monoclinic AlBiLa2O6 (space group C2/m) / PBEsol / hole effective mass mh* harmonically averaged over directions: 2.019 m0